Nb2Au (C2/m) by PET-OMat-S (machine-learned potential) → bulk modulus K 156 GPa
In3AlP2Sb2 (No. 38) by PET-MAD-S 1.6 (machine-learned potential) → bulk modulus K 55 GPa
AlBiS (Cmc21), -2% biaxial strain in the (001) plane by vdW-DF → near-Fermi-level density of states (DOS, window half-width ≈ 0.2 eV) 0.141 states/eV per atom, average in-plane stress (tensile positive) -1.712 GPa
Y4N2STe2 (C2/m), -1.6% uniaxial strain along [001] by hybrid DFT (HSE06) → length of lattice vector a 13.76 Å, length of lattice vector b 4.009 Å, c-axis length 10.22 Å, ρ_calc 5.186 g cm⁻³, mean NN distance 2.427 Å, minimum distance from Y to its nearest neighbors 2.127 Å